Computed values

Q: What does ωB97X-D3(BJ) give for the reaction of MoBr4 with H2O2 to form Mo(OOH)Br3 and HBr in the gas phase?
A: The length of the reacting Mo–Br bond in the first reactant is 2.36 Å, the Mo–Br Mayer bond order in the first reactant (reacting bond) is 1.17, the Mo partial charge in the first reactant (Hirshfeld scheme) is 0.49 e, the second reactant's reacting H–O bond length is 0.97 Å and the Mayer bond order of the reacting H-O bond in the second reactant is 0.98.

Q: What does ωB97X-D3(BJ) give for gas-phase silyl group transfer between MoBr4 and SiHCl3 producing Mo(SiCl3)Br3 and HBr?
A: The length of the reacting Mo–Br bond in the first reactant is 2.36 Å, the Mo–Br Mayer bond order in the first reactant (reacting bond) is 1.17, the Mo partial charge in the first reactant (Hirshfeld scheme) is 0.49 e, the second reactant's reacting H–Si bond length is 1.47 Å and the Mayer bond order of the reacting H-Si bond in the second reactant is 0.94.